DFT results

Within HSE06 on r2SCAN geometries, crystalline InAs (F-43m) containing 6.25 Te_As impurities per hundred As sites (1.1×10²¹ cm⁻³) (periodic array of neutral dopants, at the undoped r2SCAN+rVV10 lattice, no spin-orbit coupling) (remark: not checked against measurements) is found to have a band velocity relative to the undoped band's (corrected for the array's band folding, at the Fermi surface) of 1, a spectral weight kept by the unfolded band (at the Fermi surface) of 98 %, a share of the band on Te (at the Fermi surface) of 2.8 % and a share of the band on the replaced atom before doping (at the Fermi surface) of 3.0 %. Within TASK on r2SCAN geometries, β-Ga2O3 (C2/m) with Nb on 8.33% of the Ga sites (3.2×10²¹ cm⁻³) (periodic array of neutral dopants, site beside 6 O, at the undoped r2SCAN lattice, site symmetry m, no spin-orbit coupling) (remark: not checked against measurements; dopant states pin the Fermi level, so the carrier count is an estimate) is found to have a band velocity relative to the undoped band's (corrected for the array's band folding, conduction band, at the level that one electron per dopant would reach) of 0.95, a spectral weight kept by the unfolded band (conduction band, at the level that one electron per dopant would reach) of 90 %, a share of the band on Nb (conduction band, at the level that one electron per dopant would reach) of 3.1 % and a share of the band on the replaced atom before doping (conduction band, at the level that one electron per dopant would reach) of 4.1 %. the F-43m SiGe host with bismuth incorporated at 1.56% of the silicon lattice positions (3.7×10²⁰ cm⁻³) (ordered alloy, periodic array of neutral dopants, at the undoped r2SCAN lattice, no spin-orbit coupling) was studied in HSE06 on r2SCAN geometries (remark: not checked against measurements), where its band velocity relative to the undoped band's (corrected for the array's band folding, at the Fermi surface) equals 0.96, its spectral weight kept by the unfolded band (at the Fermi surface) equals 76 %, its share of the band on Bi (at the Fermi surface) equals 6.9 % and its share of the band on the replaced atom before doping (at the Fermi surface) equals 0.7 %. Within LAK on r2SCAN geometries, 4.5×10²⁰ cm⁻³ N-doped SiC (polytype 3C, F-43m, C-site dopant fraction 0.926%) (periodic array of neutral dopants, at the undoped r2SCAN lattice, no spin-orbit coupling) (remark: not checked against measurements) is found to have a band velocity relative to the undoped band's (corrected for the array's band folding, at the Fermi surface) of 1, a spectral weight kept by the unfolded band (at the Fermi surface) of 94 %, a share of the band on N (at the Fermi surface) of 1.0 % and a share of the band on the replaced atom before doping (at the Fermi surface) of 0.2 %. Within TASK on r2SCAN geometries, P63mc ZnO containing 1.2×10²¹ cm⁻³ of Mo_Zn substitutional defects (2.78% of Zn sites) (periodic array of neutral dopants, at the undoped r2SCAN lattice, site symmetry 3m, no spin-orbit coupling) (remark: not checked against measurements; the mass is rough, as the band is strongly mixed; dopant states pin the Fermi level, so the carrier count is an estimate) is found to have a band velocity relative to the undoped band's (corrected for the array's band folding, conduction band, at the level that 2 electrons per dopant would reach) of 0.87. Within DFT (r2SCAN), C2/m β-Ga2O3 with 4.17% Y-for-Ga substitution (1.6×10²¹ dopants per cm³) (periodic array of neutral dopants, site beside 6 O, at the undoped r2SCAN lattice, site symmetry m, no spin-orbit coupling) (remark: not checked against measurements) is found to have a band velocity relative to the undoped band's (corrected for the array's band folding, conduction band, at the level that one electron per dopant would reach) of 1, a spectral weight kept by the unfolded band (conduction band, at the level that one electron per dopant would reach) of 94 %, a share of the band on Y (conduction band, at the level that one electron per dopant would reach) of 0.8 % and a share of the band on the replaced atom before doping (conduction band, at the level that one electron per dopant would reach) of 2.0 %. bulk Ge (Fd-3m) containing Pb_Ge defects at a site fraction of 1.56% (6.8×10²⁰ cm⁻³) (periodic array of neutral dopants, at the undoped r2SCAN lattice, no spin-orbit coupling, conduction band edge taken at L) was studied in HSE06 on r2SCAN geometries (remark: not checked against measurements), where its band velocity relative to the undoped band's (corrected for the array's band folding, conduction band, at the level that one electron per dopant would reach) equals 1, its spectral weight kept by the unfolded band (conduction band, at the level that one electron per dopant would reach) equals 98 %, its share of the band on Pb (conduction band, at the level that one electron per dopant would reach) equals 1.2 % and its share of the band on the replaced atom before doping (conduction band, at the level that one electron per dopant would reach) equals 1.6 %. Within DFT (r2SCAN), the F-43m GaAs host with silicon incorporated at 3.12% of the gallium lattice positions (6.9×10²⁰ cm⁻³) (periodic array of neutral dopants, at the undoped r2SCAN lattice, no spin-orbit coupling) (remark: not checked against measurements) is found to have a band velocity relative to the undoped band's (corrected for the array's band folding, at the Fermi surface) of 0.99, a spectral weight kept by the unfolded band (at the Fermi surface) of 84 %, a share of the band on Si (at the Fermi surface) of 6.2 % and a share of the band on the replaced atom before doping (at the Fermi surface) of 1.9 %. Within r2SCAN on r2SCAN+rVV10 geometries, Ta-substituted 2H-MoS2 (P63/mmc, 12.5% of the Mo sublattice, 2.3×10²¹ dopants/cm³) (bulk layered crystal, periodic array of neutral dopants, at the undoped r2SCAN+rVV10 lattice, no spin-orbit coupling) (remark: not checked against measurements; the band is ill-defined at some k-points) is found to have a band velocity relative to the undoped band's (corrected for the array's band folding, at the Fermi surface) of 1.04, a spectral weight kept by the unfolded band (at the Fermi surface) of 80 %, a share of the band on Ta (at the Fermi surface) of 3.5 % and a share of the band on the replaced atom before doping (at the Fermi surface) of 7.7 %. phosphorus-doped 2H-MoS2 (P63/mmc) at a doping level of 7.7×10²⁰ atoms/cm³ (2.08% S-site substitution) (bulk layered crystal, periodic array of neutral dopants, at the undoped r2SCAN+rVV10 lattice, no spin-orbit coupling) was studied in r2SCAN on r2SCAN+rVV10 geometries (remark: not checked against measurements), where its band velocity relative to the undoped band's (corrected for the array's band folding, at the Fermi surface) equals 0.95, its spectral weight kept by the unfolded band (at the Fermi surface) equals 82 %, its share of the band on P (at the Fermi surface) equals 6.6 % and its share of the band on the replaced atom before doping (at the Fermi surface) equals 0.7 %. P-doped Si3Ge (P-4m2, 2.08% of Si sites substituted, 7.5×10²⁰ cm⁻³) (ordered alloy, periodic array of neutral dopants, site beside 4 Si, at the undoped r2SCAN lattice, site symmetry -42m, no spin-orbit coupling) was studied in LAK on r2SCAN geometries (remark: not checked against measurements; another form is close in energy, and other methods may prefer it), where its band velocity relative to the undoped band's (corrected for the array's band folding, at the Fermi surface) equals 0.97, its spectral weight kept by the unfolded band (at the Fermi surface) equals 95 %, its share of the band on P (at the Fermi surface) equals 5.2 % and its share of the band on the replaced atom before doping (at the Fermi surface) equals 1.6 %. Hf-substituted beta-Ga2O3 (C2/m, Ga-site fraction 2.5%, dopant concentration 9.5×10²⁰ cm⁻³) (periodic array of neutral dopants, site beside 6 O, at the undoped r2SCAN lattice, no spin-orbit coupling) was studied in HSE06 on r2SCAN geometries (remark: not checked against measurements), where its band velocity relative to the undoped band's (corrected for the array's band folding, at the Fermi surface) equals 1.01, its spectral weight kept by the unfolded band (at the Fermi surface) equals 98 %, its share of the band on Hf (at the Fermi surface) equals 0.8 % and its share of the band on the replaced atom before doping (at the Fermi surface) equals 1.3 %. the F-43m InP host with bismuth incorporated at 3.12% of the phosphorus lattice positions (6.1×10²⁰ cm⁻³) (periodic array of neutral dopants, at the undoped r2SCAN+rVV10 lattice, no spin-orbit coupling) was studied in DFT (r2SCAN) (remark: not checked against measurements), where its band velocity relative to the undoped band's (corrected for the array's band folding, conduction band, at the level that one electron per dopant would reach) equals 1.01, its spectral weight kept by the unfolded band (conduction band, at the level that one electron per dopant would reach) equals 97 %, its share of the band on Bi (conduction band, at the level that one electron per dopant would reach) equals 0.7 % and its share of the band on the replaced atom before doping (conduction band, at the level that one electron per dopant would reach) equals 1.2 %. 4.5×10²⁰ cm⁻³ N-doped SiC (polytype 3C, F-43m, Si-site dopant fraction 0.926%) (periodic array of neutral dopants, at the undoped r2SCAN lattice, site symmetry 3m, no spin-orbit coupling) was studied in DFT (r2SCAN) (remark: not checked against measurements), where its band velocity relative to the undoped band's (corrected for the array's band folding, conduction band, at the level that one electron per dopant would reach) equals 0.91, its spectral weight kept by the unfolded band (conduction band, at the level that one electron per dopant would reach) equals 87 %, its share of the band on N (conduction band, at the level that one electron per dopant would reach) equals 3.0 % and its share of the band on the replaced atom before doping (conduction band, at the level that one electron per dopant would reach) equals 0.6 %. hexagonal GaN (P63mc) in which O substitutes for 1.39% of the N (dopant concentration 6.1×10²⁰ cm⁻³) (periodic array of neutral dopants, at the undoped r2SCAN lattice, no spin-orbit coupling) was studied in TASK on r2SCAN geometries (remark: not checked against measurements), where its band velocity relative to the undoped band's (corrected for the array's band folding, at the Fermi surface) equals 0.98, its spectral weight kept by the unfolded band (at the Fermi surface) equals 93 %, its share of the band on O (at the Fermi surface) equals 2.0 % and its share of the band on the replaced atom before doping (at the Fermi surface) equals 0.9 %. Within HSE06 on r2SCAN geometries, Si3Ge (P-4m2) with N on 2.08% of the Si sites (7.5×10²⁰ cm⁻³) (ordered alloy, periodic array of neutral dopants, site beside 4 Si, at the undoped r2SCAN lattice, site symmetry m, no spin-orbit coupling) (remark: not checked against measurements) is found to have a band velocity relative to the undoped band's (corrected for the array's band folding, conduction band, at the level that one electron per dopant would reach) of 0.74, a spectral weight kept by the unfolded band (conduction band, at the level that one electron per dopant would reach) of 65 %, a share of the band on N (conduction band, at the level that one electron per dopant would reach) of 3.1 % and a share of the band on the replaced atom before doping (conduction band, at the level that one electron per dopant would reach) of 1.5 %. Within LAK on r2SCAN geometries, Si (Fd-3m) with Sb on 0.781% of the Si sites (3.9×10²⁰ cm⁻³) (periodic array of neutral dopants, at the undoped r2SCAN lattice, no spin-orbit coupling) (remark: not checked against measurements) is found to have a band velocity relative to the undoped band's (corrected for the array's band folding, at the Fermi surface) of 1, a spectral weight kept by the unfolded band (at the Fermi surface) of 97 %, a share of the band on Sb (at the Fermi surface) of 3.5 % and a share of the band on the replaced atom before doping (at the Fermi surface) of 0.8 %. bulk Ge (Fd-3m) containing N_Ge defects at a site fraction of 0.463% (2.0×10²⁰ cm⁻³) (periodic array of neutral dopants, at the undoped r2SCAN lattice, no spin-orbit coupling, conduction band edge taken at L) was studied in TASK on r2SCAN geometries (remark: not checked against measurements), where its band velocity relative to the undoped band's (corrected for the array's band folding, conduction band, at the level that one electron per dopant would reach) equals 0.78, its spectral weight kept by the unfolded band (conduction band, at the level that one electron per dopant would reach) equals 77 %, its share of the band on N (conduction band, at the level that one electron per dopant would reach) equals 2.0 % and its share of the band on the replaced atom before doping (conduction band, at the level that one electron per dopant would reach) equals 0.5 %. P63mc ZnO containing 1.2×10²¹ cm⁻³ of Ca_Zn substitutional defects (2.78% of Zn sites) (periodic array of neutral dopants, at the undoped r2SCAN lattice, no spin-orbit coupling) was studied in LAK on r2SCAN geometries (remark: not checked against measurements), where its band velocity relative to the undoped band's (corrected for the array's band folding, conduction band, at the level that one electron per dopant would reach) equals 1, its spectral weight kept by the unfolded band (conduction band, at the level that one electron per dopant would reach) equals 97 %, its share of the band on Ca (conduction band, at the level that one electron per dopant would reach) equals 0.4 % and its share of the band on the replaced atom before doping (conduction band, at the level that one electron per dopant would reach) equals 1.2 %. Within HSE06 on r2SCAN geometries, 3C-SiC (F-43m) with Sn on 6.25% of the C sites (3.0×10²¹ cm⁻³) (periodic array of neutral dopants, at the undoped r2SCAN lattice, no spin-orbit coupling) (remark: not checked against measurements) is found to have a band velocity relative to the undoped band's (corrected for the array's band folding, conduction band, at the level that one electron per dopant would reach) of 1.01, a spectral weight kept by the unfolded band (conduction band, at the level that one electron per dopant would reach) of 79 %, a share of the band on Sn (conduction band, at the level that one electron per dopant would reach) of 8.8 % and a share of the band on the replaced atom before doping (conduction band, at the level that one electron per dopant would reach) of 1.5 %. Within HSE06 on r2SCAN geometries, Si (Fd-3m) with Ga on 1.56% of the Si sites (7.7×10²⁰ cm⁻³) (periodic array of neutral dopants, at the undoped r2SCAN lattice, no spin-orbit coupling) (remark: not checked against measurements) is found to have a band velocity relative to the undoped band's (corrected for the array's band folding, at the Fermi surface) of 1, a spectral weight kept by the unfolded band (at the Fermi surface) of 88 %, a share of the band on Ga (at the Fermi surface) of 6.6 % and a share of the band on the replaced atom before doping (at the Fermi surface) of 1.6 %. InGaZnO4:Zr (R3m, 25% substitution on the Ga site, [Zr] = 3.1×10²¹ cm⁻³) (crystal with Ga and Zn in separate layers, periodic array of neutral dopants, at the undoped r2SCAN lattice, no spin-orbit coupling) was studied in LAK on r2SCAN geometries (remark: not checked against measurements), where its band velocity relative to the undoped band's (corrected for the array's band folding, at the Fermi surface) equals 1.02, its spectral weight kept by the unfolded band (at the Fermi surface) equals 90 %, its share of the band on Zr (at the Fermi surface) equals 2.0 % and its share of the band on the replaced atom before doping (at the Fermi surface) equals 4.5 %. Si (Fd-3m) with C on 1.56% of the Si sites (7.7×10²⁰ cm⁻³) (periodic array of neutral dopants, at the undoped r2SCAN lattice, no spin-orbit coupling) was studied in TASK on r2SCAN geometries (remark: not checked against measurements), where its band velocity relative to the undoped band's (corrected for the array's band folding, conduction band, at the level that one electron per dopant would reach) equals 0.94, its spectral weight kept by the unfolded band (conduction band, at the level that one electron per dopant would reach) equals 85 %, its share of the band on C (conduction band, at the level that one electron per dopant would reach) equals 3.2 % and its share of the band on the replaced atom before doping (conduction band, at the level that one electron per dopant would reach) equals 1.6 %. Within LAK on r2SCAN geometries, SiGe (F-43m) with In on 1.56% of the Si sites (3.7×10²⁰ cm⁻³) (ordered alloy, periodic array of neutral dopants, at the undoped r2SCAN lattice, no spin-orbit coupling) (remark: not checked against measurements) is found to have a band velocity relative to the undoped band's (corrected for the array's band folding, at the Fermi surface) of 0.90, a spectral weight kept by the unfolded band (at the Fermi surface) of 75 %, a share of the band on In (at the Fermi surface) of 6.7 % and a share of the band on the replaced atom before doping (at the Fermi surface) of 0.6 %. Within LAK on r2SCAN geometries, Si3Ge (P-4m2) doped with bismuth to 2.5×10²⁰ cm⁻³ (2.08% of the germanium sites) (ordered alloy, periodic array of neutral dopants, at the undoped r2SCAN lattice, no spin-orbit coupling) (remark: not checked against measurements) is found to have a band velocity relative to the undoped band's (corrected for the array's band folding, at the Fermi surface) of 1.01, a spectral weight kept by the unfolded band (at the Fermi surface) of 81 %, a share of the band on Bi (at the Fermi surface) of 7.2 % and a share of the band on the replaced atom before doping (at the Fermi surface) of 0.9 %. B-doped 4H-SiC (P6₃mc, 1.3×10²¹ cm⁻³, 2.78% of Si sites substituted) (periodic array of neutral dopants, site beside 4 C (hexagonal), at the undoped r2SCAN lattice, site symmetry 3m, no spin-orbit coupling) was studied in TASK on r2SCAN geometries (remark: not checked against measurements; another form is close in energy, and other methods may prefer it), where its band velocity relative to the undoped band's (corrected for the array's band folding, at the Fermi surface) equals 1.01, its spectral weight kept by the unfolded band (at the Fermi surface) equals 88 %, its share of the band on B (at the Fermi surface) equals 1.9 % and its share of the band on the replaced atom before doping (at the Fermi surface) equals 0.7 %. the F-43m GaAs host with silicon incorporated at 1.56% of the arsenic lattice positions (3.4×10²⁰ cm⁻³) (periodic array of neutral dopants, at the undoped r2SCAN lattice, no spin-orbit coupling) was studied in LAK on r2SCAN geometries (remark: not checked against measurements), where its band velocity relative to the undoped band's (corrected for the array's band folding, at the Fermi surface) equals 0.98, its spectral weight kept by the unfolded band (at the Fermi surface) equals 92 %, its share of the band on Si (at the Fermi surface) equals 3.2 % and its share of the band on the replaced atom before doping (at the Fermi surface) equals 1.1 %. InAs (F-43m) with Ga on 6.25% of the In sites (1.1×10²¹ cm⁻³) (periodic array of neutral dopants, at the undoped r2SCAN+rVV10 lattice, no spin-orbit coupling) was studied in LAK on r2SCAN geometries (remark: not checked against measurements), where its band velocity relative to the undoped band's (corrected for the array's band folding, conduction band, at the level that one electron per dopant would reach) equals 1, its spectral weight kept by the unfolded band (conduction band, at the level that one electron per dopant would reach) equals 97 %, its share of the band on Ga (conduction band, at the level that one electron per dopant would reach) equals 4.5 % and its share of the band on the replaced atom before doping (conduction band, at the level that one electron per dopant would reach) equals 3.4 %. Te-substituted Si3Ge (P-4m2, 12.5% of the Ge sublattice, dopant concentration 1.5×10²¹ cm⁻³) (ordered alloy, periodic array of neutral dopants, at the undoped r2SCAN lattice, no spin-orbit coupling) was studied in LAK on r2SCAN geometries (remark: not checked against measurements; the mass is rough, as the band is strongly mixed), where its band velocity relative to the undoped band's (corrected for the array's band folding, at the Fermi surface) equals 0.92. InAs (F-43m) with Si on 6.25% of the In sites (1.1×10²¹ cm⁻³) (periodic array of neutral dopants, at the undoped r2SCAN+rVV10 lattice, no spin-orbit coupling) was studied in DFT (r2SCAN) (remark: not checked against measurements), where its band velocity relative to the undoped band's (corrected for the array's band folding, at the Fermi surface) equals 0.96, its spectral weight kept by the unfolded band (at the Fermi surface) equals 84 %, its share of the band on Si (at the Fermi surface) equals 6.0 % and its share of the band on the replaced atom before doping (at the Fermi surface) equals 3.4 %. 4H-SiC (space group P6₃mc) with 1.56% of the Si atoms replaced by As (7.6×10²⁰ cm⁻³) (periodic array of neutral dopants, site beside 4 C (quasi-cubic), at the undoped r2SCAN lattice, site symmetry 3m, no spin-orbit coupling) was studied in TASK on r2SCAN geometries (remark: not checked against measurements; another form is close in energy, and other methods may prefer it), where its band velocity relative to the undoped band's (corrected for the array's band folding, at the Fermi surface) equals 0.92, its spectral weight kept by the unfolded band (at the Fermi surface) equals 96 %, its share of the band on As (at the Fermi surface) equals 6.3 % and its share of the band on the replaced atom before doping (at the Fermi surface) equals 0.9 %. Within TASK on r2SCAN geometries, SiC (polytype 3C, space group F-43m, dopant Al, Si-site dopant occupancy 6.25%, concentration 3.0×10²¹ cm⁻³) (periodic array of neutral dopants, at the undoped r2SCAN lattice, no spin-orbit coupling) (remark: not checked against measurements) is found to have a band velocity relative to the undoped band's (corrected for the array's band folding, at the Fermi surface) of 0.94, a spectral weight kept by the unfolded band (at the Fermi surface) of 80 %, a share of the band on Al (at the Fermi surface) of 3.9 % and a share of the band on the replaced atom before doping (at the Fermi surface) of 1.7 %.